First-principles data

Task: estimate the r2SCAN+rVV10 result for a shorted capacitor of polar (Pca21) Hf0.5Zr0.5O2 (001) between Ti-ended TiN(111) electrodes (8 cation planes thick, ordered alloy, rock-salt TiN strained to fit the film, single domain, polarization counted from cubic fluorite, with Sn in place of all the outermost cations at its top interface, polarized toward the top interface) (remark: not checked against measurements; an interface reacted).
Answer: Ez in the film (+z along the out-of-plane polarization) 4.2 MV/cm

Task: estimate the r2SCAN+rVV10 result for a shorted capacitor of polar (Pca21) Hf0.5Zr0.5O2 (111) between Ir(111) electrodes (6 cation planes thick, ordered alloy, fcc Ir strained to fit the film, abrupt single-domain model, polarization counted from cubic fluorite, with 1/2 O removed for each outermost cation at its top interface, polarized toward the top interface) (remark: not checked against measurements).
Answer: Ez in the film (+z along the out-of-plane polarization) -0.7 MV/cm

Task: estimate the PBEsol on r2SCAN+rVV10 geometries result for a shorted capacitor of polar (Pca21) ZrO2 (001) between Ti-ended TiN(111) electrodes (8 cation planes thick, rock-salt TiN strained to fit the film, abrupt single-domain model, polarization counted from cubic fluorite, with 1/2 N added for each outermost cation at its top interface, polarized away from the top interface) (remark: not checked against measurements; a band edge is near the Fermi level in r2SCAN+rVV10, so carriers may spill into the film).
Answer: Ez in the film (+z along the out-of-plane polarization) -3.1 MV/cm